r2SCAN+rVV10//rev-vdW-DF2 gives HCOO adsorbed on Ir(211) precovered with 1.8 CH2CHCH2 per nm² (1.09 nm² cell) (remark: the same calculation in rev-vdW-DF2 missed its lab check on clean surfaces) a reaction energy to form it from the gases H2O, CH4 and H2 of 0.54 eV and a ΔΔE_ads vs. clean surface (positive = weaker binding) of 0.08 eV.